First-principles data

DFT-HSE06 gives cubic MnFeIn2 (#225) a magnetic moment of 1.76 μB/atom.